First-principles data

r2SCAN+rVV10 on r2SCAN geometries gives one impact of a neutral 15 eV Ar atom on Cl/Si(100) at a coverage of 10.2 atoms/nm² (starting from the clean p(2×2) buckled-dimer surface) (at normal incidence, aiming point 0.1 Å from the highest-lying atom (Cl), impact line 0.10 Å from Cl 1.0 Å higher than the top and 1.68 Å from Si at the top, slab temperature 0 K, at the maximum of the force on the projectile) (remark: not checked against measurements; one trajectory, not a mean) a potential energy (relative to the slab at rest and the projectile far away) of 7.32 eV.